Crystal  Symmetry  System  Theory  Remark  Result
Heusler Ni2ZnGe  -  neutral nickel on the zinc site, 32-atom simulation cell  r2SCAN  -  electronic density of states near the Fermi level (within about 0.4 eV) 0.494 states/eV per atom
Zr4Al2CN  P-3m1, #164  phosphorus substituting for carbon, on 1 of 4 sublattice sites  optB88-vdW  -  electronic density of states near the Fermi level (within about 0.4 eV) 0.393 states/eV per atom
Zr2TaC2N  I4/mmm, #139  neutral vacant nitrogen site, 30-atom simulation cell  r2SCAN  -  electronic density of states near the Fermi level (within about 0.4 eV) 0.257 states/eV per atom
LaPdGa3  I-4m2  -  PBE  -  electronic density of states near the Fermi level (within about 0.4 eV) 0.402 states/eV per atom
GeIn2Te4  -  neutral vacant indium site in a sheet, 28-atom simulation cell  PBEsol  -  electronic density of states near the Fermi level (within about 0.4 eV) 0.397 states/eV per atom
tantalum silicide Ta5Si3  Fmmm, #69  -  RPBE  -  electronic density of states near the Fermi level (within about 0.4 eV) 0.361 states/eV per atom
bismuth ruthenium oxide BiRuO3  R3c, #161  -  PBE  doubtful  electronic density of states near the Fermi level (within about 0.4 eV) 0.570 states/eV per atom
intermetallic Li6CuAl  P-6m2, #187  silver substituting for lithium (site 1 of 2), 16.7% Ag substitution  r2SCAN  -  electronic density of states near the Fermi level (within about 0.4 eV) 0.319 states/eV per atom
intermetallic NiCuAlIn  I4/mmm, #139  -  PBE  -  electronic density of states near the Fermi level (within about 0.4 eV) 0.258 states/eV per atom; enthalpy of mixing ΔH_mix from the P4/mmm end members NiCuAl2 and NiCuIn2 71.65 meV atom⁻¹
intermetallic NbWAl10  P312, #149  -  r2SCAN  doubtful: the average over energy may be far from the value at the Fermi level itself, and can even change the other way  electronic density of states near the Fermi level (within about 0.4 eV) 0.269 states/eV per atom
PtPd4  R-3m  neutral Pd vacancy (next to 12 Pd), 35-atom cell  PBEsol  doubtful  electronic density of states near the Fermi level (within about 0.4 eV) 1.569 states/eV per atom
TiMoCN  P3m1, #156  boron substituting for carbon (site 2 of 2), on 1 of 8 sublattice sites  PBEsol  -  electronic density of states near the Fermi level (within about 0.4 eV) 0.507 states/eV per atom
lanthanum titanium oxide LaTiO3  R-3c, #167  -  PBEsol  -  electronic density of states near the Fermi level (within about 0.4 eV) 0.440 states/eV per atom
TiSnS2Te2  P3m1, #156  antimony substituting for tin, on 1 of 4 sublattice sites  optB88-vdW  -  electronic density of states near the Fermi level (within about 0.4 eV) 0.434 states/eV per atom
TiTaNb2N4  P3m1  C substituting for N (next to 3 Ta and 3 Ti), under +1.5% of biaxial strain in the (0001) plane, 25% C  PBEsol  -  electronic density of states near the Fermi level (within about 0.4 eV) 0.339 states/eV per atom
CsCl-type TaW  -  -  BLYP  -  electronic density of states near the Fermi level (within about 0.4 eV) 0.710 states/eV per atom
TiGeSi  Fdd2  Zr substituting for Ti, 8.33% Zr  r2SCAN  -  electronic density of states near the Fermi level (within about 0.4 eV) 0.338 states/eV per atom
intermetallic Ta6Fe7  R-3m, #166  -  PBE  -  electronic density of states near the Fermi level (within about 0.4 eV) 0.985 states/eV per atom; spin polarisation near the Fermi level -8.14 %; maximum site-projected spin moment 1.444 Bohr magnetons
CsCl-type LiHg  Pm-3m, #221  -  LDA  -  electronic density of states near the Fermi level (within about 0.4 eV) 0.313 states/eV per atom
magnesium manganese nitride MgMnN2  I-42d, #122  lithium substituting for magnesium, 25% Li substitution  PBE  doubtful  electronic density of states near the Fermi level (within about 0.4 eV) 0.576 states/eV per atom
SnWO5  Pmma  -  LDA  -  electronic density of states near the Fermi level (within about 0.4 eV) 0.158 states/eV per atom
titanium mercury lead carbide Ti4HgPbC2  P-6m2, #187  -  r2SCAN+SOC  -  electronic density of states near the Fermi level (within about 0.4 eV) 0.445 states/eV per atom
strontium titanium niobium oxide Sr2TiNbO6  I4/m, #87  lanthanum substituting for strontium, on 1 of 6 sublattice sites  AM05  -  electronic density of states near the Fermi level (within about 0.4 eV) 0.246 states/eV per atom
β-MoB2  R-3m, #166  neutral vacant boron site (site 1 of 2), 24-atom simulation cell  r2SCAN  -  electronic density of states near the Fermi level (within about 0.4 eV) 0.334 states/eV per atom